[r²SCAN] cubic GaSb, Si_Sb center, charge -1, Td symmetry, local vibrational mode: the only one, 3-fold degenerate: ²⁸Si→³⁰Si isotope shift of the harmonic frequency for the defect's Si atom = -9.5 cm^-1
[r²SCAN] theta-Al₂O₃ in C2/m, (N_O + V_Al) complex, charge +4, at a 3-fold site of O, Cs symmetry, local vibrational mode: the highest of 3 (remark: its lab check passed, but had no case like this; the structure may be metastable in r2SCAN): Δω_harm (¹⁴N → ¹⁵N at the defect N) = -34.1 cm^-1, ¹⁶O → ¹⁸O isotope shift of the harmonic frequency for an O atom 1.25 Å from the defect N atom = -13.0 cm^-1
[r²SCAN] wurtzite GaN, (Si_Ga + Nᵢ) complex, charge +1, Cs symmetry, local vibrational mode: the 11th highest of 11, in a phonon gap (remark: its lab check passed, but had no case like this): Δω_harm (¹⁴N → ¹⁵N at the defect N) = -1.4 cm^-1, ²⁸Si→³⁰Si isotope shift of the harmonic frequency for the defect's Si atom = -2.7 cm^-1
[r²SCAN] monoclinic ZrO2 in P21/c, Ga on Zr's site next to N on O's site, charge +3, at a 3-fold site of O, C1 symmetry, local vibrational mode: the highest of 2, mainly a stretch of O-N (remark: its lab check passed, but had no case like this): Δω_harm (¹⁴N → ¹⁵N at the defect N) = -23.0 cm^-1, ¹⁶O → ¹⁸O isotope shift of the harmonic frequency for an O atom 1.30 Å from the defect N atom = -26.8 cm^-1
[r²SCAN] 4H-SiC in P63mc, S on C's site next to Si on C's site, 4H polytype, charge 0, C1 symmetry, local vibrational mode: the 2nd highest of 3, in a phonon gap (remark: its lab check passed, but had no case like this): ²⁸Si→³⁰Si isotope shift of the harmonic frequency for the defect's Si atom = -10.0 cm^-1
[r²SCAN] 2H-MoS₂ in P6₃/mmc, (Cl_S + N_S) complex, 2H polytype, at the measured lattice, charge -1, Cs symmetry, local vibrational mode: the highest of 4: Δω_harm (¹⁴N → ¹⁵N at the defect N) = -18.9 cm^-1
[r²SCAN] zincblende BAs, (Si_As + Hᵢ) complex, charge 0, Cs symmetry, local vibrational mode: the 7th highest of 9, in a phonon gap (remark: its lab check passed, but had no case like this): deuterium isotopic shift Δν in the harmonic approximation (D substituted for the defect H) = -26.2 cm^-1, ν(H)/ν(D) (harmonic, H → D at the defect) = 1.066, ²⁸Si→³⁰Si isotope shift of the harmonic frequency for the defect's Si atom = -0.9 cm^-1, vibrational isotope shift Δν in the harmonic approximation with one B lying 1.22 Å from the defect's H changed from ¹¹B to ¹⁰B = 11.5 cm^-1
[r²SCAN] zinc-blende InP in F-43m, interstitial H next to interstitial H, charge 0, D2d symmetry, local vibrational mode: the 2nd highest of 3, mainly a rattling of the whole H2 molecule, 2-fold degenerate: deuterium isotope shift of the vibrational frequency in the harmonic approximation (both defect H atoms replaced by D) = -199.5 cm^-1, harmonic isotopic frequency ratio ω_H/ω_D (D substituted at both H sites of the defect) = 1.403
[r²SCAN] CuAu-I ordered InGaAs2 in P-4m2, Zn on Ga's site next to interstitial H, In and Ga in alternate (001) planes (the real alloy is mostly random), charge 0, Cs symmetry, local vibrational mode: the highest of 3, mainly a stretch of As-H: deuterium isotopic shift Δν in the harmonic approximation (D substituted for the defect H) = -607.3 cm^-1, ν(H)/ν(D) (harmonic, H → D at the defect) = 1.406
[r²SCAN] hexagonal La₂O₃, (Si_La + Hᵢ) complex, charge 0, Cs symmetry, local vibrational mode: the highest of 7: deuterium isotopic shift Δν in the harmonic approximation (D substituted for the defect H) = -311.7 cm^-1, ν(H)/ν(D) (harmonic, H → D at the defect) = 1.393
[r²SCAN] zincblende ZnTe, (Cl_Te + Hᵢ) complex, charge 0, C2v symmetry, local vibrational mode: the 2nd highest of 4, a bend or wag of H across its bonds to Zn and Zn: deuterium isotopic shift Δν in the harmonic approximation (D substituted for the defect H) = -199.4 cm^-1, ν(H)/ν(D) (harmonic, H → D at the defect) = 1.397, isotope shift of the harmonic wavenumber for ³⁷Cl in place of ³⁵Cl at the defect's Cl = -0.4 cm^-1
[r²SCAN] zincblende GaAs, (N_As + Si_As) complex, charge -1, Cs symmetry, local vibrational mode: the 3rd highest of 6: Δω_harm (¹⁴N → ¹⁵N at the defect N) = -13.3 cm^-1
[r²SCAN] 2H-WSe2 in P63/mmc, Mo on W's site next to interstitial H, 2H polytype, at the measured lattice, charge +1, Cs symmetry, local vibrational mode: the highest of 3 found about its light atoms: deuterium isotopic shift Δν in the harmonic approximation (D substituted for the defect H) = -394.5 cm^-1, ν(H)/ν(D) (harmonic, H → D at the defect) = 1.412
[r²SCAN] HfO2 in Pca21, Si on Hf's site next to Sr on Hf's site, charge -2, C1 symmetry, local vibrational mode: the 3rd highest of 3, mainly a stretch of O-Si (remark: its lab check passed, but had no case like this; may lie within the host's longitudinal optical band): ²⁸Si→³⁰Si isotope shift of the harmonic frequency for the defect's Si atom = -6.1 cm^-1
[r²SCAN] β-Ga2O3 in C2/m, Li on Ga's site next to N on O's site, charge +3, at a 4-fold site of Ga and a 3-fold site of O, C1 symmetry, local vibrational mode: the highest of 3, mainly a stretch of O-N (remark: its lab check passed, but had no case like this): Δω_harm (¹⁴N → ¹⁵N at the defect N) = -26.6 cm^-1, ¹⁶O → ¹⁸O isotope shift of the harmonic frequency for an O atom 1.23 Å from the defect N atom = -32.4 cm^-1
[r²SCAN] wurtzite AlN in P63mc, Y on Al's site next to interstitial N, charge +3, C1 symmetry, local vibrational mode: the 2nd highest of 2 (remark: the structure may be metastable in r2SCAN): Δω_harm (¹⁴N → ¹⁵N at the defect N) = -17.9 cm^-1